DFT-PBEsol predicts that WTiTa2C3 in No. 160 has a ΔH_f of -0.57 eV/atom.

PET-MAD-S 1.6 (machine-learned potential) gives BiIrTe in No. 29 a compression modulus of 112 GPa.

DFT-PBEsol gives InZr2C in No. 160 a lowest optical-branch frequency at the BZ center (negative for an imaginary mode) of 82.19 1/cm.

AM05 predicts that CaZrN2 in R-3m has a computed lowest direct band-gap energy E_dir of 0.993 eV.